Computed values

scandium copper arsenide (Sc5CuAs3) [P63/mcm, no. 193] was studied in DFT-PBE, where its net magnetic moment μ equals 0.00 Bohr magnetons per atom.

lanthanum gadolinium palladium telluride (LaGdPdTe3) [Cmcm, no. 63] was studied in DFT-r2SCAN, where its net magnetic moment μ equals 1.17 Bohr magnetons per atom.

Within DFT-PBE, potassium zinc arsenide (K4ZnAs2) [R-3m, no. 166] is found to have a net magnetic moment μ of 0.00 Bohr magnetons per atom.

Within DFT-PBE, intermetallic LaPd2Ga [Cmcm, no. 63] is found to have a net magnetic moment μ of 0.00 Bohr magnetons per atom.

radium zirconium oxide (Ra2ZrO4) [I4/mmm, no. 139] was studied in DFT-HSE06, where its net magnetic moment μ equals 0.00 Bohr magnetons per atom.

Within r2SCAN+D4, Bi2Al5Se8Br5 [P3m1] is found to have a net magnetic moment μ of 0.00 Bohr magnetons per atom.

Within DFT-r2SCAN, intermetallic Th5Sn4 [P63/mcm, no. 193] is found to have a net magnetic moment μ of 0.00 Bohr magnetons per atom.

BeBO2F [P-6m2, no. 187] was studied in DFT-r2SCAN, where its net magnetic moment μ equals 0.00 Bohr magnetons per atom.

intermetallic PtInGa [P4/nmm, no. 129] was studied in DFT-r2SCAN, where its net magnetic moment μ equals 0.00 Bohr magnetons per atom.

NbNS4 [P-1] was studied in r2SCAN+rVV10, where its net magnetic moment μ equals 0.00 Bohr magnetons per atom.

In experiments on Co2VO4 (spinel, Fd-3m), the saturation moment per atom is 0.03 μB. cobalt vanadium oxide (Co2VO4) [Imma, no. 74] was studied in r2SCAN+U (remark: the magnetic order is undecided), where its net magnetic moment μ equals 0.14 Bohr magnetons per atom.

Within r2SCAN+rVV10, strontium palladium chloride (SrPdCl4) [I4/mcm, no. 140] is found to have a net magnetic moment μ of 0.00 Bohr magnetons per atom.

thallium chromium ruthenium oxide (TlCr2RuO8) [C2/m, no. 12] was studied in DFT-r2SCAN, where its net magnetic moment μ equals 0.00 Bohr magnetons per atom.

Within DFT-r2SCAN, Li3BiF6 [Cmc21] is found to have a net magnetic moment μ of 0.00 Bohr magnetons per atom.

potassium selenide (K2Se3) [Pnma, no. 62] was studied in DFT-r2SCAN, where its net magnetic moment μ equals 0.00 Bohr magnetons per atom.

fergusonite YNbO4 [C2/c] was studied in DFT-PBEsol, where its net magnetic moment μ equals 0.00 Bohr magnetons per atom.

Ag3SbS3 [R3] was studied in r2SCAN+rVV10, where its net magnetic moment μ equals 0.00 Bohr magnetons per atom.

Within DFT-PBE, intermetallic KDyPt4 [F-43m, no. 216] (remark: 4f moments left out) is found to have a net magnetic moment μ of 0.00 Bohr magnetons per atom.

yttrium hafnium tantalum oxide (YHfTaO6) [Pc, no. 7] was studied in DFT-r2SCAN, where its net magnetic moment μ equals 0.00 Bohr magnetons per atom.

Cr3C2N [R-3m, no. 166] was studied in DFT-PBE, where its net magnetic moment μ equals 0.00 Bohr magnetons per atom.

barium lanthanum nickel oxide (BaLa2Ni2O7) [I4/mmm, no. 139] was studied in r2SCAN+rVV10 (remark: the magnetic order is undecided), where its net magnetic moment μ equals 0.17 Bohr magnetons per atom.

barium copper fluoride (BaCuF4) [Cmc21, no. 36] was studied in r2SCAN+rVV10, where its net magnetic moment μ equals 0.00 Bohr magnetons per atom.

hafnium osmium iridium germanide (Hf2Os3IrGe2) [P-4m2, no. 115] was studied in DFT-r2SCAN, where its net magnetic moment μ equals 0.00 Bohr magnetons per atom.

Within r2SCAN+rVV10, KLiNiSe2 [I-4m2] is found to have a net magnetic moment μ of 0.00 Bohr magnetons per atom.